Calculated properties

DFT-LDA predicts that HfZrO4 (#7) (remark: doubtful: it includes the strain energy of another functional's geometry) has a formation energy of -3.94 eV/atom.

SevenNet-0 (machine-learned potential) predicts that TaRu4CN4 (#156) has a lowest optical phonon at the zone centre (negative if imaginary) of -95.00 cm⁻¹.

HSE06 hybrid DFT predicts that Zn2Ga2O5 (#160) (remark: doubtful: it includes the strain energy of another functional's geometry) has a formation energy of -1.72 eV/atom.

r²SCAN+rVV10 gives K2FeGeTe4 (#121) (+0.5% uniaxial strain along [001]) a largest spin moment on one atom of 3.505 μB, an energy relative to the unstrained cell of 0.147 meV/atom and a uniaxial stress, positive in tension of 0.298 GPa.

HSE06 hybrid DFT gives Ba2SrSb2 (#164) a theoretical smallest direct gap of 1.089 eV.

r²SCANh predicts that Ba2TlTaO6 (Fm-3m) has a volume of 14.9 Å³/atom.

GGA-PBEsol gives MgMn3SeTe3 (C2) (on the lattice of MgMn3STe3) a theoretical band gap of 0.98 eV.

PET-OMat-S (machine-learned potential) predicts that Ga4Al2P5Sb (#156) has a lowest optical phonon at the zone centre (negative if imaginary) of 40.83 cm⁻¹.

GGA-PBEsol predicts that CoCu7 (#225) (remark: not the ground state) has a formation energy of 0.09 eV/atom.

MN15 predicts that AlB2N3 (Imm2) (at 2 GPa) has a theoretical band gap of 6.09 eV.

DFT-LDA gives Zr2TiNi (P4/mmm) a formation energy of -0.19 eV/atom.

GGA-PBEsol predicts that Ga4NP2As (#160) (at 6 GPa) has a density of states within about 0.2 eV of the Fermi level of 0.058 states/eV per atom.